First-principles data

Ge3La2Pd4Sn (space group No. 115); r2SCAN meta-GGA; interband contribution to ε2 at 0.5 eV 57; interband contribution to ε2 at 0.75 eV 36; interband contribution to ε2 at 1 eV 26; interband contribution to ε2 at 1.25 eV 21; interband contribution to ε2 at 1.5 eV 16; interband contribution to ε2 at 2 eV 13
FeSn2 (space group Fm-3m); r2SCAN meta-GGA; interband contribution to ε2 at 0.5 eV 65; interband contribution to ε2 at 0.75 eV 55; interband contribution to ε2 at 1 eV 41; interband contribution to ε2 at 1.25 eV 37; interband contribution to ε2 at 1.5 eV 34; interband contribution to ε2 at 2 eV 27
ScNiSb2 (space group P4/nmm); r2SCAN meta-GGA; interband contribution to ε2 at 0.5 eV 98; interband contribution to ε2 at 0.75 eV 52; interband contribution to ε2 at 1 eV 31; interband contribution to ε2 at 1.25 eV 25; interband contribution to ε2 at 1.5 eV 19; interband contribution to ε2 at 2 eV 21
Gd (space group R-3m); r2SCAN meta-GGA; interband contribution to ε2 at 0.5 eV 52; interband contribution to ε2 at 0.75 eV 29; interband contribution to ε2 at 1 eV 29; interband contribution to ε2 at 1.25 eV 29; interband contribution to ε2 at 1.5 eV 23; interband contribution to ε2 at 2 eV 15
Pt2AuIn (space group I4/mmm); r2SCAN meta-GGA; interband contribution to ε2 at 0.5 eV 17; interband contribution to ε2 at 0.75 eV 30; interband contribution to ε2 at 1 eV 16; interband contribution to ε2 at 1.25 eV 17; interband contribution to ε2 at 1.5 eV 17; interband contribution to ε2 at 2 eV 17
GaHf2Si (space group No. 11); r2SCAN meta-GGA; interband contribution to ε2 at 3 eV 14; interband contribution to ε2 at 5 eV 11
SrAg2Zn9 (space group R-3m); r2SCAN meta-GGA; interband contribution to ε2 at 3 eV 15; interband contribution to ε2 at 5 eV 3.3
Y2ScZn6 (space group P6/mmm); r2SCAN meta-GGA; interband contribution to ε2 at 0.5 eV 51; interband contribution to ε2 at 0.75 eV 33; interband contribution to ε2 at 1 eV 16; interband contribution to ε2 at 1.25 eV 20; interband contribution to ε2 at 1.5 eV 17; interband contribution to ε2 at 2 eV 11
HfP4YZr2 (space group No. 10); r2SCAN meta-GGA; interband contribution to ε2 at 0.5 eV 45; interband contribution to ε2 at 0.75 eV 17; interband contribution to ε2 at 1 eV 9.5; interband contribution to ε2 at 1.25 eV 7.1; interband contribution to ε2 at 1.5 eV 7.0; interband contribution to ε2 at 2 eV 7.8
Ga12RhSc4 (space group No. 229); r2SCAN meta-GGA; interband contribution to ε2 at 3 eV 18; interband contribution to ε2 at 5 eV 11
Ni3Sn4 (space group No. 12); r2SCAN meta-GGA; interband contribution to ε2 at 3 eV 18; interband contribution to ε2 at 5 eV 8.9
quadruple perovskite SmCu3Mn4O12 (space group Im-3); r²SCAN+U; interband contribution to ε2 at 0.5 eV 4.6; interband contribution to ε2 at 0.75 eV 2.1; interband contribution to ε2 at 1 eV 1.5; interband contribution to ε2 at 1.25 eV 1.4; interband contribution to ε2 at 1.5 eV 2.1; interband contribution to ε2 at 2 eV 3.5